{"compound": "orthorhombic cadmium indium carbide (Cd2InC)", "space_group": "#63", "method": "MACE-MPA-0 (machine-learned potential)", "frequency of the lowest Γ-point optical mode (negative values denote imaginary frequencies) [cm-1]": -25.97}